compound  system  method  remark  energy of the transition state relative to the neutral passivated site alone and a hole at the valence edge of In0.5Ga0.5As [eV]
dangling bond on a Ga atom back-bonded to two As and one O, near the interface between Al₂O₃ and In₀.₅Ga₀.₅As(001) terminated by cations  0.5 Å into the In0.5Ga0.5As from interface 2, the lower cation-terminated (001) face of In0.5Ga0.5As against Al2O3, total charge +1, reaction: Ga-H → bare Ga + H in a nearby bond  hybrid DFT (HSE06)  one path at one site in one model; the bonds that change differ from those named; an end point may not be fully relaxed; not checked against measurements  1.05